DFT results

Formula & System & Functional & Remark & Result \\
\hline
a-SiO$_2$ with 4.1 Si-CH$_3$ groups/nm² & etch step (*O)2Si(CH3)2 + H2O(g) → (*O)Si(CH3)2(OH) + *OH (H2O breaking the Si-O back bond), at the Si atom initially bonded to two O (1.64, 1.65 Å) and two C (1.84, 1.85 Å), 1.64 Å bond cleaved, 1.45 nm² surface cell & HSE06-D3(BJ)//r2SCAN+rVV10 with a ωB97M-V cluster correction & not checked against measurements; may include the release of crowding strain; one patch of a glass that a learned potential made; one site of one small amorphous model & E$_{rxn}$ (product minus isolated reactants) -0.32 eV \\
silicon (Si) & Zn–Sb defect pair ($\mathrm{Zn_{Si}}$–$\mathrm{Sb_{Si}}$), charge 0, spin 1/2, about Cs symmetry, nucleus: Si with 4 Si at 2.35 to 2.36 Å, 3.79 Å from the atom with the most spin, mean of 2 alike, the lower in isotropic coupling's size of 2 such & DD-PBE0 on HSE06 geometries & probably depends on the cell's size; the isotropic part lacks core polarization & A$_{iso}$(²⁹Si) -4.08 MHz; ²⁹Si dipolar hyperfine coupling T (A∥ = a$_{iso}$ + 2T) -2.28 MHz \\